[r2SCAN+rVV10] Cmcm HfGe2(021) on R-3m NaTmS2(10-14): minimum atom–atom distance between film and substrate = 2.61 Å, interface dipole potential step ΔV = 0.711 eV
[HSE06 with spin-orbit coupling where it matters, over all directions] AsBe₂P₃Pb₂ (C2): m_e* = 0.29 m_0
[r2SCAN meta-GGA] Sc₅Si₃/Ge(001) metal-semiconductor junction: γ_int = -0.0990 J/m^2
[r2SCAN+rVV10 with HSE06 band edges] Mo₀.₂₅W₀.₇₅Se₂/HfS₂ bilayer (remark: this method failed a lab check: barrier for holes): valence band offset E_v(HfS₂) − E_v(Mo₀.₂₅W₀.₇₅Se₂) = -1.49 eV
[r2SCAN+rVV10 with HSE06 band edges] AlInAs₂(100) [P4̄m2] [zincblende (110)]/Sb₂Se₃(100) [Pnma] stack: valence band offset E_v(AlInAs₂) − E_v(Sb₂Se₃) = 0.241 eV, conduction band offset E_c(AlInAs₂) − E_c(Sb₂Se₃) = 0.298 eV
[r2SCAN+rVV10 with HSE06 band edges] SrTiO₃(100) [Pm3̄m]/RbF(100) [Fm3̄m] stack: valence band offset E_v(SrTiO₃) − E_v(RbF) = 2.68 eV, conduction band offset E_c(SrTiO₃) − E_c(RbF) = -1.72 eV
[r2SCAN+rVV10] Au(111) [Fm3̄m] on top of K₂S(111) [Fm3̄m] (remark: this method failed a lab check: work of separation): ideal work of separation (W_sep) = 0.457 J/m^2
[r2SCAN with HSE06 band edges] NiGe/Ga₂AsP(001) metal-semiconductor junction (remark: this method failed a lab check: a barrier's change between two contacts on one III–V crystal; this method failed a lab check: a barrier's change between two nitrides or other such compounds on Si or Ge): n-type SBH = 1.09 eV, p-type SBH = 0.715 eV
[r2SCAN+rVV10] SrZrN₂(101̄4) [R3̄m] on top of Cs₂PtCl₆(110) [Fm3̄m]: ideal work of separation (W_sep) = 0.766 J/m^2, minimum atom–atom distance between film and substrate = 2.82 Å, interface dipole potential step ΔV = -2.68 eV
[r2SCAN meta-GGA] As₂Ga₂O₇Sr (Pnma): magnetization M = 0.00 Bohr magnetons per atom
[r2SCAN+rVV10 with HSE06 band edges] KBr(100) [Fm3̄m]/BaS(100) [Fm3̄m] stack: valence band offset E_v(KBr) − E_v(BaS) = -1.42 eV, conduction band offset E_c(KBr) − E_c(BaS) = 1.03 eV
[r2SCAN+rVV10] BaTe(100) [Fm3̄m] on top of Cu₂ZnSnS₄(001) [I4̄], fit 2: ideal work of separation (W_sep) = 0.660 J/m^2, minimum atom–atom distance between film and substrate = 2.55 Å, interface dipole potential step ΔV = -1.20 eV
[r2SCAN+rVV10 with HSE06 band edges] film of Al(111) [Fm3̄m] on Ga₂O₃(0001) [R3̄c] (remark: this method failed a lab check: a barrier's change between two metals on one substrate): n-type SBH = -0.0315 eV, p-type SBH = 4.67 eV
[r2SCAN+rVV10] MgBr2 on PtSSe: areal binding energy = 11.0 meV/Å^2, interlayer spacing = 3.57 Å, potential step due to the interface dipole = -0.127 eV
[r2SCAN+rVV10 with HSE06 band edges] film of Pt(111) [Fm3̄m] on Ta₃N₅(001) [Cmcm], fit 2 (remark: this method failed a lab check: a barrier's change between two metals on one substrate): n-type SBH = 0.973 eV, p-type SBH = 1.26 eV
[r2SCAN+rVV10] Rh(001) bonded to LiGaO₂(010) (β-NaFeO2 type) (remark: this method failed a lab check: a work of adhesion's change between two substrates): separation work = 1.91 J/m^2, work of adhesion (limited to the metal's work of cohesion) = 1.91 J/m^2, wetting angle = 112 degrees
[r2SCAN+rVV10] CuAl(001) [C2/m] on top of Bi(0001) [R3̄m]: ideal work of separation (W_sep) = 1.03 J/m^2, minimum atom–atom distance between film and substrate = 2.69 Å, work function of CuAl minus that of Bi = 0.345 eV
[r2SCAN+rVV10] Al(100) [Fm3̄m] on top of NaO(101̄0) [P6̄2m]: minimum atom–atom distance between film and substrate = 1.72 Å, interface dipole potential step ΔV = 2.63 eV
[r2SCAN+rVV10 with HSE06 band edges] AlInP₂(100) [P4̄m2] [zincblende (110)]/Si(100) [Fd3̄m] stack: valence band offset E_v(AlInP₂) − E_v(Si) = -0.445 eV, conduction band offset E_c(AlInP₂) − E_c(Si) = 0.626 eV
[r2SCAN+rVV10 with HSE06 band edges] Cu₂CdGeSe₄(001) [I4̄2m]/Te(101̄0) [P3₁21] stack: valence band offset E_v(Cu₂CdGeSe₄) − E_v(Te) = -0.265 eV, conduction band offset E_c(Cu₂CdGeSe₄) − E_c(Te) = 0.151 eV
[r2SCAN+rVV10] CuAl(101̄) [C2/m] on top of IrF₃(0001) [R3̄c] (remark: this method failed a lab check: work of separation): ideal work of separation (W_sep) = 4.71 J/m^2
[r2SCAN+rVV10] Li(110) [Im3̄m] on top of PdCoO₂(011̄2) [R3̄m]: ideal work of separation (W_sep) = 2.58 J/m^2, minimum atom–atom distance between film and substrate = 1.91 Å, work function of Li minus that of PdCoO₂ = -1.84 eV
[r2SCAN with hybrid band edges] amorphous Al0.8B0.2O0.33N0.78 on GaN (remark: a learned potential made the glass; this method failed a lab check: barrier for electrons): conduction band offset E_c(Al₀.₈B₀.₂O₀.₃₃N₀.₇₈) − E_c(GaN) = 1.59 eV
[r2SCAN+rVV10 with HSE06 band edges] P63/mmc MnSb(10-10) on Cmc21 ZrGeTe4(010) (remark: this method failed a lab check: a barrier's change between two metals on one substrate): n-type SBH = 0.556 eV, p-type SBH = 0.0823 eV
[r2SCAN+rVV10] P63/mmc Mg(10-10) on Pm-3n Nb3Pt(100), fit 2: ideal work of separation (W_sep) = 3.01 J/m^2, minimum atom–atom distance between film and substrate = 2.53 Å, work function of Mg minus that of Nb₃Pt = -0.808 eV
[r2SCAN+rVV10] YGe₃(010) [Cmcm] on top of Ag(110) [Fm3̄m], fit 2: ideal work of separation (W_sep) = 2.23 J/m^2, minimum atom–atom distance between film and substrate = 2.71 Å, work function of YGe₃ minus that of Ag = -1.58 eV
[r2SCAN+rVV10 with HSE06 band edges] GaN(110) [F4̄3m]/FeSi(110) [P2₁3] stack: valence band offset E_v(GaN) − E_v(FeSi) = -1.70 eV, conduction band offset E_c(GaN) − E_c(FeSi) = -0.153 eV
[r2SCAN+rVV10 with HSE06 band edges] Ar(110) [Fm3̄m]/CaNb₂O₆(010) [Pbcn] stack: valence band offset E_v(Ar) − E_v(CaNb₂O₆) = -2.54 eV, conduction band offset E_c(Ar) − E_c(CaNb₂O₆) = 2.59 eV
[r2SCAN+rVV10 with HSE06 band edges] Sr₂In₂O₅(100) [Ima2]/AlAs(110) [F4̄3m] stack: valence band offset E_v(Sr₂In₂O₅) − E_v(AlAs) = -1.39 eV, conduction band offset E_c(Sr₂In₂O₅) − E_c(AlAs) = -1.07 eV
[r2SCAN+rVV10] TaRu(111) [P4/mmm] on top of Ru(101̄0) [P6₃/mmc]: ideal work of separation (W_sep) = 5.22 J/m^2, minimum atom–atom distance between film and substrate = 2.45 Å, work function of TaRu minus that of Ru = -0.297 eV
[r2SCAN+rVV10 with HSE06 band edges] Bi₂Te₃/MoS₂ bilayer (remark: this method failed a lab check: barrier for holes): valence band offset E_v(MoS₂) − E_v(Bi₂Te₃) = -0.556 eV
[r2SCAN+rVV10] Hf(101̄0) [P6₃/mmc] on top of PtAl(100) [P2₁3]: ideal work of separation (W_sep) = 3.52 J/m^2, minimum atom–atom distance between film and substrate = 2.58 Å, work function of Hf minus that of PtAl = -0.606 eV